Computed values

At the r2SCAN level, a Zn atom (bonded to 4 O; 3.95 Å from the defect) at an O vacancy holding two H (charge +2; as one H on metal and a hydroxyl; the missing O was bonded to 1 Ga and 3 Zn; nearest metals Ga at 1.7 Å, Zn at 2.1 Å, Zn at 2.1 Å, Zn at 2.3 Å and Zn at 3.4 Å) in amorphous oxide of Ga and Zn in the atomic ratio 1:5 (remark: not checked against measurements; a learned potential made the glass; without the cell's charged background, about 0.2 eV higher per unit of positive charge; with the core hole its sign may differ) shows an initial-state chemical shift of the Zn 1s binding energy from its mean in the defect-free film of 0.08 eV and an initial-state Zn 1s core-level binding energy shift relative to the same atom in the defect-free structure of 0.39 eV. According to rev-vdW-DF2 on r2SCAN+rVV10 geometries, the reaction P=O + H2 → P(H)-OH of one molecule with one P=O bond in P-doped amorphous SiO2 (PSG) with eight Si atoms for every P atom (simulation cell Si$_{32}$P$_{4}$O$_{74}$) (attack on P at one representative 1.45 Å double bond whose O is attached to 1 P, with P–O distances of 1.45, 1.57, 1.58 and 1.58 Å around the attacked atom) (remark: the same calculation in r2SCAN+rVV10 missed its lab check on reaction energies; the glass is a bond-switching model) has a reaction energy ΔE referenced to the isolated molecule and the bare glass, negative if favorable of 0.55 eV. At the r2SCAN level, an O atom (bonded to 2 In and 2 Ga; 3.76 Å from the defect) at an O vacancy (charge +2; the missing O was bonded to 2 In and 1 Ga; nearest metals Ga at 2.0 Å, In at 2.2 Å, In at 2.6 Å, In at 3.0 Å and Ga at 3.4 Å) in amorphous oxide of In and Ga in the atomic ratio 2:1 (remark: such values missed their lab check; a learned potential made the glass) shows a NQCC C_Q for ¹⁷O of 3.90 MHz and an electric field gradient asymmetry parameter of 0.74. At the harmonic transition-state theory on RPBE//rev-vdW-DF2 level, Al(CH$_{3}$)$_{3}$* → Al(CH$_{3}$)$_{2}$* + CH$_{3}$* on rhodium(211) with a preadsorbed acac layer of 1.7 acac per nm² (1.78 nm² cell, acac: acetylacetonate) (remark: any barrier to entering the layer is left out; only an estimate, as no saddle converged; may be too fast, as any rise to the separated fragments isn't counted) shows a decadic logarithm of the reactive sticking coefficient at 300 °C in the absence of blocking by the layer of -0.4. According to r2SCAN, Si$_{2}$N$_{2}$O (space group Cmc2$_{1}$, orthorhombic) (sinoite structure (c < b < a), shear system (001)[110], all other stresses zero) has a volume strain ε$_{V}$ under 1.4% applied shear strain of 0.0 %, a volume strain ε$_{V}$ under 3.5% applied shear strain of -0.1 %, a volume strain ε$_{V}$ under 7% applied shear strain of -0.2 %, a volume strain ε$_{V}$ under 10.5% applied shear strain of -0.4 %, a volume strain ε$_{V}$ under 14% applied shear strain of -0.6 % and a volume strain ε$_{V}$ under 17.5% applied shear strain of -1.0 %. At the ωB97X-D3(BJ) level, the transition state of the gas-phase oxygen transfer RhH(PF3)3 + N2O → RhH(O)(PF3)3 + N2 (triplet path, step 1 of 2) shows a d(N–O) for the bond broken by the reaction of 1.35 Å, a MBO(N–O) for the bond broken during the reaction of 1.02, a r_Rh–O (bond formed during the reaction) of 2.20 Å and a MBO of the Rh–O bond that forms in the reaction of 0.47. At the rev-vdW-DF2 with HSE06 band edges level, Rh at the Al position in Ga$_{3}$AlP$_{4}$ (space group P-43m, cubic) (atomically ordered alloy, each species in equilibrium with its pure elemental phase) (remark: not checked against measurements) shows a formation energy (E$_{F}$ = E$_{g}$/2) of 2.34 eV and a defect charge state q (E$_{F}$ at midgap) of -1 e. According to RPBE//rev-vdW-DF2, the elementary step Si$_{2}$H$_{6}$(ads) + Br(ads) → SiH$_{3}$SiH$_{2}$(ads) + HBr(ads) on ScSi(010) (Sc/Si termination, axes c < a < b) (remark: no saddle, and the path may rise further) has an E$_{max}$(proposed path) − ΣE(separately adsorbed reactants) of 2.93 eV. According to HSE06 on r2SCAN geometries, an extra Sr atom in amorphous La2O3 (charge +2, mean over cells) (remark: not checked against measurements; a learned potential made the glass; a saddle is unconfirmed; the glass settles at the lowest site, which raises the barrier) has a barrier to diffuse 10 Å from its lowest-energy site of 6.67 eV. At the PBEsol on HSE06 geometries level, a H interstitial defect neighboring Mg on a lattice site in diamond (C) (charge 0, spin 1/2, about Cs symmetry, nucleus: C with 4 C at 1.50 to 1.60 Å and 1 Mg at 2.01 Å, 1.53 Å from the atom with the most spin, mean of 2 alike) shows an A$_{iso}$(¹³C) of -7.32 MHz, a ¹³C anisotropic hyperfine parameter b (A∥ = a + 2b) of 1.48 MHz and a site spin magnetisation (Voronoi-cell integration) of 0.006 electrons. At the HSE06 on r2SCAN geometries level, a Zn atom (neighbours O at 1.95, 1.96 and 2.03 Å; H at 1.63 Å; nearest metal Ga at 2.90 Å; 1.63 Å from the defect) at an O vacancy holding one H (charge -1; as H on metal; the missing O was bonded to 1 In and 2 Zn; nearest metals Zn at 1.8 Å, Zn at 2.0 Å, In at 2.1 Å, In at 3.3 Å and Ga at 3.4 Å) in amorphous In-Ga-Zn oxide (In:Ga:Zn = 3:1:2) (remark: such values missed their lab check; a learned potential made the glass; it may ionize in a larger cell; metals trap two of the electrons, and in HSE06 such forms are almost never as stable as charge +1) shows a ⁶⁷Zn quadrupolar coupling constant C_Q of 9.6 MHz and an electric field gradient asymmetry parameter of 0.53. According to r2SCAN, an O atom (neighbours Ga at 1.87 Å (which has 5 O), Ga at 1.92 Å (5 O), In at 2.10 Å (5 O)) in a-InGaZnO (In:Ga:Zn = 1:4:1) (quenched sample no. 8, free of defects) (remark: not checked against measurements; a learned potential made the glass) has an initial-state chemical shift of the O 1s binding energy from its mean in the defect-free film of -0.26 eV. According to PBEsol, a H interstitial defect neighboring Ta at the W position in tungstenite (WS$_{2}$) (space group P6$_{3}$/mmc, hexagonal) (2H polytype, at the measured lattice, charge 0, C2v symmetry, local vibrational mode: the 3rd highest of 4) has a harmonic wavenumber ν̃ of 659 cm-1. At the r2SCAN+rVV10 level, the reaction O-Sb(NMe2)2* + H2O + H2O → O-Sb(NMe2)(OH)* + HNMe2 + H2O (co-reactant's ligand exchange; following O-H* + Sb(NMe2)3 → O-Sb(NMe2)2* + HNMe2; the grafted Sb is bonded to one O of the surface) on α-cristobalite SiO$_{2}$(101) surface with a single-silanol density of 4.9 nm⁻² (surface supercell of 1.63 nm²) shows a Bader charge on the reacting Sb atom in the transition state of 1.80 e and a Bader charge on the reacting N atom in the transition state of -1.20 e. According to rev-vdW-DF2//r2SCAN+rVV10, the removal of one surface atom as SiF4(g) on reconstruction of the clean β-phase Si$_{3}$N$_{4}$ (0001) face, after HF adsorption (6.0 molecules nm⁻²) (cell area 1.50 nm²) (remark: not checked against measurements; a rebuilt layer, which a real surface needn't reach; an upper bound) has a lowest removal energy found among the sites, with any ligands supplied by the surface of 8.10 eV. At the PBEsol level, tetragonal (P42/nmc) HfO$_{2}$:Ho with Ho at a cation-site fraction of 18.8% and compensating V_O at an O-site fraction of 4.69% (fully relaxed, single Hf$_{26}$Ho$_{6}$O$_{61}$ SQS) (remark: the same calculation in r2SCAN+rVV10 missed its lab check; the polar phase is strongly distorted; the tetragonal cell is distorted, and is tetragonal only on average; nearer to cubic than to tetragonal) shows an energy referenced to the polar Pca21 structure of -47.4 meV per formula unit.